{"formula": "amorphous SiO2 with 4.1 OH/nm²", "case": "reaction O-[C3H9Si]* + HfCl4 → O-HfCl3* + [C3H9Si]Cl at a full inhibitor layer of (dimethylamino)trimethylsilane (bound by SiMe3(NMe2) + H* → SiC3H9* + C2H7N; 2.8 per nm²), less one molecule per cell,, 1.45 nm² supercell", "xc": "ωB97M-V//r²SCAN+rVV10", "remark": "not checked against measurements; one patch of a glass that a learned potential made; the slab has a lower form", "ΔE_TS (vs. separated reactants) [eV]": 0.38, "reaction barrier from the adsorbed state [eV]": 1.42, "ΔE_rxn (separated reactants → adsorbed products) [eV]": -0.96, "overall reaction energy, separated reactants to separated products [eV]": -0.30}